Computed values

amorphous HfO2 with 6.7 OH per nm², reaction O-H* + HfCl4 → O-HfCl3* + HCl at a full inhibitor layer of 1,3-dimethylimidazol-2-ylidene (bound by IMe + H* → C5H9N2*; 0.8 per nm²), 1.19 nm² cell by ωB97M-V//r2SCAN+rVV10 (remark: not checked against measurements; one patch of a glass that a learned potential made) => reaction energy (from the separated reactants to the separated products) -1.44 eV
methylated amorphous SiO2 (a model of SiOCH), with 2.8 Si-CH3 and 1.4 OH per nm², carrying the product of O-H* + Mo(cht)(CO)3 → O-Mo(CO)3(cht·H)*, reaction Mo(CO)3(cht·H)* + H2 → MoH(CO)3(cht·H)* + H* (with that H on an atom that held the fragment), 1.45 nm² cell by HSE06-D3(BJ)//r2SCAN+rVV10 (remark: not checked against measurements; a product has no bond to the surface, and might desorb; one patch of a glass that a learned potential made; other bonds change too; the precursor's own reaction is doubtful; the slab may have a lower form) => reaction energy (from the separated reactants to the adsorbed products) -0.01 eV
bare W(110) surface, reaction Hf(NMe2)4 → Hf(NMe2)3* + NMe2* (Hf(NMe2)4 = tetrakis(dimethylamido)hafnium) at a full inhibitor layer of (3-aminopropyl)triethoxysilane (bound by APTES → SiC7H18NO2* + C2H5O*; 1.3 per nm²), in-plane cell area 1.48 nm² by rev-vdW-DF2//r2SCAN+rVV10 (remark: not checked against measurements; a product has no bond to the surface, and might desorb; the reference layer relaxed to a lower form) => reaction energy (from the separated reactants to the adsorbed products) 0.98 eV
amorphous MoO$_{3}$ surface bearing 4.1 OH groups per square nanometer, a model of the native oxide on Mo metal, reaction Ru(tmm)(CO)3 → Ru(tmm)(CO)2* + CO (Ru(tmm)(CO)3 = tricarbonyl(trimethylenemethane)ruthenium) at a full inhibitor layer of aniline (bound by aniline + OH* → C6H6N* + H2O; 2.7 per nm²), in-plane cell area 1.46 nm² by optB88-vdW//r2SCAN+rVV10 (remark: not checked against measurements; one patch of a glass that a learned potential made) => reaction energy (from the separated reactants to the adsorbed products) 0.28 eV
clean (100)-oriented TiN surface, reaction [C3H7Cl2Si]* + MoCl5 → Cl* + [C3H7Cl2Si]MoCl4* at a full inhibitor layer of trichloro(propyl)silane (bound by Si(nPr)Cl3 → SiC3H7Cl2* + Cl*; 1.7 per nm²), in-plane cell area 1.78 nm² by optB88-vdW//r2SCAN+rVV10 (remark: not checked against measurements; in the adsorbed product the ligand only bridges to the surface) => reaction energy (from the separated reactants to the adsorbed products) -2.67 eV
bare Cu(111) surface, reaction Si(NCO)4 → Si(NCO)3* + NCO*, in-plane cell area 0.88 nm² by RPBE//r2SCAN+rVV10 (remark: not checked against measurements) => reaction energy (from the separated reactants to the adsorbed products) 1.31 eV
uncovered cubic TaN(100) in a distorted form, reaction Ru(chd)(CO)3 → Ru(chd)(CO)2* + CO* (Ru(chd)(CO)3 = tricarbonyl(1,3-cyclohexadiene)ruthenium), in-plane cell area 1.54 nm² by rev-vdW-DF2//r2SCAN+rVV10 (remark: not checked against measurements; a structure isn't fully relaxed; its electronic state is in doubt; the ideal slab's distortion is peculiar to this cell) => reaction energy (from the separated reactants to the adsorbed products, with the surface annealed) -2.38 eV
bare Mo(110), reaction [C3H4F3S]* + MoO2Cl2 → Cl* + [C3H4F3S]MoO2Cl* at a full inhibitor layer of CF3C2H4SH (bound by CF3C2H4SH → C3H4SF3* + ½ H2; 5.9 per nm²), less one molecule per cell,, 1.54 nm² cell by rev-vdW-DF2//r2SCAN+rVV10 (remark: not checked against measurements; the reference layer relaxed to a lower form) => reaction energy (from the separated reactants to the adsorbed products) -2.41 eV
bare Ru(0001) surface, reaction Ru(tmm)(CO)3 → C7H5O3Ru* + H* (by C-H scission; Ru(tmm)(CO)3 = tricarbonyl(trimethylenemethane)ruthenium) at a full inhibitor layer of CF3C2H4SH (bound by CF3C2H4SH → C3H4SF3* + ½ H2; 5.7 per nm²), less one molecule per cell,, in-plane cell area 1.57 nm² by rev-vdW-DF2//r2SCAN+rVV10 (remark: not checked against measurements; the inhibitors move aside, over an unknown barrier; the reference layer relaxed to a lower form) => reaction energy (from the separated reactants to the adsorbed products) 1.39 eV
amorphous Al2O3 with 7.2 OH per nm², reaction C8H11O2Si* + H* → C6H6 + C2H6O2Si* at a full inhibitor layer of trimethoxy(phenyl)silane (bound by SiPh(OMe)3 + H* → SiC8H11O2* + CH4O; 1.8 per nm²), 1.11 nm² cell by r2SCAN+rVV10 (remark: this method missed its lab check on layers' densities and losses; one patch of a glass that a learned potential made; the gaseous product is hardly bound there; the slab has a lower form) => reaction energy (to the adsorbed products) 1.38 eV
(2×1)-reconstructed Si(100) with each dimer capped by one OH and one H (OH groups all on the same side of the row), reaction O-H* + Hf(MeCp)2Me(OMe) → O-Hf(MeCp)2(OMe)* + CH4 (Hf(MeCp)2Me(OMe) = methoxo(methyl)bis(methylcyclopentadienyl)hafnium), in-plane cell area 1.18 nm² by HSE06-D3(BJ)//r2SCAN+rVV10 (remark: not checked against measurements) => reaction energy (from the separated reactants to the adsorbed products) -2.87 eV, reaction energy (from the separated reactants to the separated products) -2.68 eV, desorption energy of the gaseous product 0.19 eV
amorphous Si$_{3}$N$_{4}$ with 4.3×10¹⁴ cm⁻² NH$_{2}$ and 4.3×10¹⁴ cm⁻² NH, reaction N-H* + Ru(EtCp)(NC4H4) → N-Ru(EtCp)* + pyrrole (Ru(EtCp)(NC4H4) = (ethylcyclopentadienyl)(pyrrolyl)ruthenium), in-plane cell area 1.16 nm² by rev-vdW-DF2//r2SCAN+rVV10 (remark: not checked against measurements; its edge-sharing tetrahedra may be unusually reactive; one patch of a glass that a learned potential made; the slab has a lower form) => reaction energy (from the separated reactants to the separated products, with the surface annealed) 0.66 eV